{"formula": "Rb2NaYCl6", "sg": "P2_1/c, monoclinic", "xc": "HSE06", "calculated least direct gap [eV]": 6.75, "calculated band gap with spin-orbit coupling [eV]": 6.73}
{"formula": "LuCoSi", "sg": "Pnma, orthorhombic", "xc": "r2SCAN", "states at the Fermi level per eV per atom of its element (Lu 5d)": 0.49, "states at the Fermi level per eV per atom of its element (Lu 4f)": 0.005, "states at the Fermi level per eV per atom of its element (Co 3d)": 0.73, "states at the Fermi level per eV per atom of its element (Si 3p)": 0.35}
{"formula": "Y6AsP2Te3", "sg": "C2/m, monoclinic", "xc": "r²SCAN+rVV10", "unscreened plasma energy of free electrons [eV]": 3.91, "least unscreened plasma energy over polarisations [eV]": 2.76, "lowest plasmon [eV]": 1.45, "width of clear window above plasmon [eV]": 0.00, "sunlight absorbed by an opaque piece [%]": 62, "daylight through a 10 nm film [%]": 56}
{"formula": "Zr3CdH", "sg": "Pm-3m, cubic", "xc": "r2SCAN", "field gradient Vzz (Zr) [×10²¹ V/m²]": -0.14, "field gradient's asymmetry (Zr)": 0.00, "quadrupole coupling size (Zr) [MHz]": 0.601, "highest NQR line (Zr) [MHz]": 0.180, "field gradient Vzz (Cd) [×10²¹ V/m²]": 0.00, "field gradient Vzz (H) [×10²¹ V/m²]": 0.00}